[DD-PBE0] nitrogen substituting for oxygen in amorphous gallium zinc oxide with Ga:Zn = 5:1, at an O site with original Ga–O bond lengths of 1.84, 1.88 and 1.90 Å (remark: a learned potential made the glass; not checked against measurements, and a related check on crystals missed; one site in one model): ΔE for filling V_O with ½N2 (q = 0 → -1, EF = E_CBM, negative if favorable) = -1.75 eV, ΔE for filling V_O with ½N2 (q = +2 → -1, EF = E_CBM, negative if favorable) = -4.41 eV